reaction Ru(EtCp)(dmpd)* → Ru(EtCp)* + dmpd* on Ru(10-15) precovered with 11.8 H per nm², 1.69 nm² cell, dmpd: 2,4-dimethylpentadienyl / harmonic transition-state theory on rev-vdW-DF2 (remark: this method missed its lab check on clean surfaces' barriers; may be too fast, as any rise to the separated fragments isn't counted) / log10 of the forward rate constant in s⁻¹ (200 °C): 8.7 / log10 of the forward rate constant in s⁻¹ (300 °C): 9.5 / log10 of the forward rate constant in s⁻¹ (400 °C): 10.0 / log10 of the reaction probability per collision from the gas (300 °C, if the layer doesn't block it): 0.0
c-C5* → CCCCC* step on the Rh (111) facet, ring-C5: a ring of bare carbon atoms / harmonic transition-state theory on RPBE//rev-vdW-DF2 / log10 of the forward rate constant in s⁻¹ (200 °C): 10.3 / log10 of the forward rate constant in s⁻¹ (300 °C): 10.8 / log10 of the forward rate constant in s⁻¹ (400 °C): 11.2 / log10 of the backward rate constant in s⁻¹ (300 °C): -5.0
Langmuir–Hinshelwood step Si2H6* + F* → SiH3SiH2* + HF* on the (110) surface of Mo precovered with 10.7 F per nm², lateral cell area: 1.12 nm² / harmonic transition-state theory on rev-vdW-DF2 (remark: this method missed its lab check on clean surfaces' barriers; the layer rearranges into a higher form than its reference, and a lower one may exist; an adsorbed state may be short-lived; it may split as it lands; the layer has a lower arrangement that the search missed; a lower minimum lies just before the saddle) / log10 of the forward rate constant in s⁻¹ (200 °C, per site at unit coverages): 3.2 / log10 of the forward rate constant in s⁻¹ (300 °C, per site at unit coverages): 4.8 / log10 of the forward rate constant in s⁻¹ (400 °C, per site at unit coverages): 5.9
surface reaction CCHCHCHC(C)O_ads → CCHCHCC(C)O_ads + H_ads on single-crystal Ir(211) / harmonic transition-state theory on optB88-vdW//rev-vdW-DF2 (remark: the same calculation in rev-vdW-DF2 missed its lab check on barriers) / log10 of the forward rate constant in s⁻¹ (200 °C): 5.2 / log10 of the forward rate constant in s⁻¹ (300 °C): 6.6 / log10 of the forward rate constant in s⁻¹ (400 °C): 7.6 / log10 of the backward rate constant in s⁻¹ (300 °C, per site at unit coverages): 4.7